Calculated properties

HSE06 gives cubic rubidium calcium fluoride a calculated least direct gap of 8.82 eV and a calculated band gap with spin-orbit coupling of 8.67 eV. Experimentally, RbCaF3 (Pm-3m) has a band gap of 10.8 eV (perovskite, impurity luminescence excitation spectrum). HSE06 predicts that YEr2K3Se6 (C2/m) (remark: 4f levels left out) has a calculated least direct gap of 3.31 eV. HSE06 predicts that Pa2MnCaO8 (Cmmm) has a calculated least direct gap of 2.99 eV and a calculated band gap with spin-orbit coupling of 2.85 eV. GW (G₀W₀@HSE06) gives GaIn3Sb4 (P-43m) a calculated least direct gap of 0.39 eV, a quasiparticle weight at valence top of 0.76 and a quasiparticle weight at conduction bottom of 0.77.